Simulation summary

- ordered Sr1.5Ca1.5As2N (space group P-62m): DFT (LDA) (remark: doubtful: it includes the strain energy of another functional's geometry) formation energy from the elements -0.99 eV/atom
- Ru5Ti3 (space group P4/mmm): DFT-r2SCAN formation energy from the elements -0.43 eV/atom
- Cd3PbTe4 (space group Pm-3m): DFT-HSE06 formation energy from the elements -0.37 eV/atom
- ZrNb3CrN5 (space group R3m): TM (remark: doubtful: it includes the strain energy of another functional's geometry) formation energy from the elements -1.14 eV/atom
- Mn3OsSi4Y2 (space group P-4m2): DFT (LDA) (remark: doubtful: it includes the strain energy of another functional's geometry) formation energy from the elements -0.65 eV/atom
- VSe2 (space group P63mc): r²SCAN+D3(BJ) formation energy from the elements -0.85 eV/atom
- SnSi2 (space group P3m1): PET-MAD-S 1.6 (machine-learned potential) formation energy from the elements 0.15 eV/atom
- AgCu7 (space group Fm-3m): PET-OMAD-S (machine-learned potential) formation energy from the elements 0.06 eV/atom
- BaBiMoO6 (space group P312): WC (remark: doubtful: it includes the strain energy of another functional's geometry) formation energy from the elements -1.95 eV/atom
- SrCu (space group P63/mmc): PET-OMAD-S (machine-learned potential) formation energy from the elements -0.06 eV/atom
- Al4CuGe2Sc (space group R-3m): DFT-r2SCAN formation energy from the elements -0.36 eV/atom
- γ-indium monoselenide (space group R3m): r²SCAN+D3(BJ) formation energy from the elements -0.67 eV/atom [expt.: formation enthalpy = -118 kJ/mol (rhombohedral, 298 K)]
- Cl6CrCu2 (space group R3): rev-vdW-DF2 formation energy from the elements -0.86 eV/atom
- Sc5SiS4 (space group I4/m): PET-OMAD-S (machine-learned potential) formation energy from the elements -1.80 eV/atom
- ordered Ta0.5Nb0.5CoAl2 (space group P-4m2): LAK (remark: doubtful: it includes the strain energy of another functional's geometry) formation energy from the elements -0.12 eV/atom
- MoPt3Se8 (space group C2/m): SevenNet-0 (machine-learned potential) (remark: doubtful: it includes the strain energy of another functional's geometry) formation energy from the elements -0.38 eV/atom